Compound  System  Theory  Remark  Charge state stable throughout the band gap of Si0.75Ge0.25 [e]
V_O near the SiO2/Si0.75Ge0.25(001) interface, Si0.75Ge0.25 strained to Si  distance from interface 2 into Si0.75Ge0.25 = 0.2 Å, 2 bonds to Si  HSE06  one site in one model; shallow levels aren't counted  0.00